First-principles data

DFT-r2SCAN gives InPO3 [R32] a calculated lowest direct band-gap energy E_dir of 1.331 eV.
PBE+D3 gives SrAuSi3 [I4mm] (remark: without LO-TO splitting) a highest-frequency Γ mode without LO–TO splitting of 362 cm⁻¹.